Calculated properties

a bilayer of PtSSe (Se-Pt-S from the bottom) on GaS sliding from AbbA BaC to AbbA CbA stacking (registry given bottom first, anions in caps, strained to a shared lattice constant a) was studied in rev-vdW-DF2 (remark: not checked against measurements), where its in-plane lattice parameter a equals 3.614 Å, its change in the vacuum-to-vacuum electric potential difference, top minus bottom equals -66.1 mV and its 2D switchable OOP polarization (half the absolute change in dipole moment per area) equals 0.293 pC/m.
Substitutional Pt on the Mg site in magnesium oxide (MgO) (charge 0, spin 1, about Oh symmetry, nucleus: O with 5 Mg at 2.02 to 2.12 Å and 1 Pt at 2.23 Å, 2.23 Å from the atom with the most spin, mean of 6 alike) was studied in DFT-HSE06, where its integrated p spin density inside the atomic PAW sphere equals 0.085 electrons.
The Te-C pair (Te_{Si}–C_{Si}) in Si (total magnetic moment 1 μB for q = +1 and 0 μB for q = 0) was studied in HISS (remark: such values missed their lab check), where its PL FWHM (0 K, electron capture, initial charge +1) equals 0.18 eV and its luminescence band width at 0 K for capture of a hole by the defect with charge 0 equals 0.18 eV.
The Sb PKA in gallium antimonide (GaSb) (space group F4̄3m) (PKA coordinated by 4 Ga, 144-atom supercell, 0 K, recoil direction [0.32 -0.48 1], 26° from the direction to a bonded neighbor, impact parameter 1.2 Å with the Ga atom 2.4 Å ahead, single trajectory, PKA energy 11.9 eV) was studied in DFT-r2SCAN (remark: not checked against measurements), where its max. PE over trajectory frames (perfect lattice taken as zero) equals 9.50 eV.
An isolated [0001] nanowire with a diameter of 1.01 nm, made of niobium silicide (NbSi₂) (space group P6₂22) (wire stoichiometry Nb₁₂Si₂₄, 36 atoms in the 1D unit cell) was studied in PBEsol on rescaled r2SCAN geometries (remark: not checked against measurements; partly reconstructed from the ideal cut), where its formation energy per atom relative to the parent bulk crystal at 0 K equals 0.857 eV per atom and its excess energy per unit nominal surface area at 0 K equals 2.39 J m-2.
Within DFT-PBEsol, the band of the bend of OH bonded to Si (mixed with the Si-O stretch of OH bonded to Si; motion of the slab's own bonds; 6 modes per cell) at the reacting site after the step O-SiMe3* + WF6 → O-WF5* + SiMe3F (earlier: SiMe3(NMe2) binds at O-H and loses NMe2 as HNMe2) on α-cristobalite SiO₂(101) surface with 4.9 single silanol groups per nm² (cell covering 1.6 square nanometres) (remark: such values missed their lab check in r2SCAN+rVV10; the product may have lower forms) is found to have a mean harmonic wavenumber weighted by IR intensity of 873 cm^-1.
Within DFT-PBEsol, the band of the antisymmetric C-H stretch of CH3 bonded to Si (6 modes per cell) at the reacting site after the step SiMe3(NMe2) → SiMe3* + NMe2* on clean Ge(100)-p(2×2) with buckled dimers (cell covering 1.3 square nanometres) (remark: the product may have lower forms) is found to have a mean harmonic wavenumber weighted by IR intensity of 3028 cm^-1.
adsorbed CH₃CHCH₃ → adsorbed CH₃CCH₃ + adsorbed H on θ-CuAl₂(101) with Al/Cu termination was studied in optB88-vdW//rev-vdW-DF2 (remark: not checked against measurements), where its reaction energy at infinite separation of the adsorbed species equals 0.66 eV.
Within DFT-HSE06, Zn on Hf's site near the interface of amorphous HfO2 on amorphous In3GaZn2O8 (2.0 Å into the amorphous HfO2 from interface 1, at a site bonded to 8 O) (remark: one site in one model; a metastable level; includes a wider rearrangement of the stack; involves a charge at which the stack's own anions bond to each other; not converged with the cell's size; this method missed its lab check; includes rebonding) is found to have a mass-weighted atomic displacement on charge capture or emission, ΔQ (0/-1) of 33.6 amu^½ Å.
Within r2SCAN+rVV10, the reaction Pb (adatom) + Si (top layer) → Pb (top layer) + Si (adatom) (an adatom's exchange into the top layer) on clean Si₀.₇₅Ge₀.₂₅(001)-(2×1), coherently strained to the Si lattice constant (−1.0%) (cell cross-section 2.36 nm² parallel to the surface) (remark: one random arrangement of the alloy) is found to have a change in zero-point energy on reaction of -0.01 eV.
CH₃CCH₂ adsorbed on the Si/Ti-terminated Ti₅Si₃(0001) surface was studied in RPBE//rev-vdW-DF2 (remark: the same calculation in rev-vdW-DF2 missed its lab check; the program warned about an electronic state; some starts fell apart, so it may be short-lived), where its formation energy referenced to gas-phase CH₄ and H₂ equals 2.47 eV.
Within RPBE on r2SCAN geometries, Ti migration by the vacancy mechanism in IrAl (space group Pm-3m) (on Al's site, paired with a vacancy of Al) (remark: not checked against measurements; activation energies built on it missed their lab check) is found to have a migration energy for three-dimensional diffusion of 3.16 eV and an energy of the highest solute–vacancy exchange transition state above the lowest-energy solute–vacancy pair of 3.16 eV.